According to r²SCAN, hexagonal ScBC (#194) has an electrical resistivity of a square nanowire 8 nm wide at 300 K (r2SCAN) of 22.0 μΩ-cm.